Simulation summary

GGA-PBEsol predicts that Cs$_{4}$Na$_{4}$Po$_{3}$Te (I4mm, #107) has a calculated band gap of 1.51 eV.

HISS predicts that V6AlSn (Amm2) has a calculated band gap of 0.00 eV.

PET-OMAD-S (machine-learned potential) predicts that zircon-type ScVO4 (I41/amd) has an elastic constant C44 of 23.81 GPa, a Poisson's ratio (Hill average) of 0.369, a longitudinal speed of sound in a polycrystal of 7.433 km/s, a transverse speed of sound in a polycrystal of 3.383 km/s and an elastic Debye temperature of 501.4 K.

DD-RSH-CAM gives Zr2TaNb5Se12 (P1) a calculated smallest direct gap of 1.053 eV.

BEEF-vdW predicts that ZrTe$_{2}$ (R-3m, #166) (+1% equibiaxial strain in (0001)) has a lowest optical phonon at the zone centre (negative if imaginary) of 91.94 cm⁻¹.

GGA-PBEsol gives Ti$_{4}$CoPd (P4/mmm, #123) a density of states within about 0.2 eV of the Fermi level of 0.770 states/eV per atom, a spin polarisation near the Fermi level of 2.15 % and a largest spin moment on one atom of 0.512 μB.

r²SCAN predicts that TiMoPtCu (Pmmm, #47) has an electron-phonon coupling constant λ of 0.445 and an electrons' mean free path at 300 K of 5.695 nm.

r²SCAN predicts that CsOsF$_{6}$ (R-3m, #166) (remark: doubtful) has an electron effective mass of 5.70 electron masses.

SevenNet-0 (machine-learned potential) predicts that BaPdO$_{3}$ (P6$_{3}$22, #182) has an elastic constant C44 of 31.10 GPa, a Poisson's ratio (Hill average) of 0.349, a longitudinal speed of sound in a polycrystal of 4.598 km/s, a transverse speed of sound in a polycrystal of 2.216 km/s and an elastic Debye temperature of 283.3 K.

r²SCAN+D3(BJ) predicts that VMo$_{2}$S$_{5}$Se (P3m1, #156) (constrained to the WMo$_{2}$S$_{5}$Se lattice) has a lowest optical phonon at the zone centre (negative if imaginary) of 23.44 cm⁻¹.

r²SCAN gives RbHgBiF6 (P312) a volume of 21.1 Å³ per atom.

GGA-PBEsol gives MgCd$_{2}$Zn$_{2}$O$_{5}$ (R3m, #160) a lowest optical phonon at the zone centre (negative if imaginary) of 32.89 cm⁻¹.

WC gives Al$_{2}$SiS (I-42d, #122) a calculated smallest direct gap of 1.428 eV.

HSE gives MgCd$_{2}$Zn$_{3}$O$_{6}$ (R3, #146) a volume of 13.3 Å³ per atom.

r²SCAN gives Zn$_{5}$Cu$_{4}$ (I4/mmm, #139) a lowest optical phonon at the zone centre (negative if imaginary) of 90.70 cm⁻¹.

GGA-PBEsol predicts that GaBAs$_{2}$ (R3m, #160) (-0.5% equibiaxial strain in (10-10)) has a volume of 17.9 Å³ per atom.